According to DFT-HSE06, tetragonal PbTiO3 (P4mm) has a calculated energy gap of 3.3 eV.
At the PBE+D3 level, Li2InGaO4 (P-3m1) shows a calculated energy gap of 2.0 eV.
At the r2SCAN+D3(BJ)-ATM level, a freestanding sheet of WSTe (R3m, No. 160) (1 monolayer) shows a calculated energy gap of 1.3 eV.
At the DFT-PBEsol level, MoSi2-type Zr₂Pd (I4/mmm, No. 139) shows a calculated energy gap of 0.0 eV.